Computed values

compound	system	method	remark	result
a-Ga-Zn-O (cation ratio Ga:Zn = 1:1)	O atom (bonded to 1 Ga and 2 Zn; 2.52 Å from the defect) at an O vacancy holding two H (charge +2; as one H on metal and a hydroxyl; the missing O was bonded to 2 Ga and 1 Zn; nearest metals Zn at 1.7 Å, Ga at 1.8 Å, Ga at 3.0 Å, Ga at 3.1 Å and Ga at 3.6 Å)	HSE06 on r²SCAN geometries	such values missed their lab check; a learned potential made the glass; includes a lasting rearrangement of the glass	¹⁷O quadrupolar coupling constant C_Q 4.04 MHz
trisilylamine adsorbed on bare β-Si3N4(0001)	undissociated, 0.67 molecules/nm²	ωB97M-V//r²SCAN+rVV10	not checked against measurements; the surface is metastable, as it has a lower form; at best metastable, as a reacted form is lower in r2SCAN+rVV10	E_ad (negative values indicate attraction to the surface) -2.56 eV